When the (100) ordered Ge0.5Si0.5O2 surface (P-421m, No. 113) (4.4 Å thick film) is calculated with DFT-PBE, the E_surf is 0.17 J/m^2.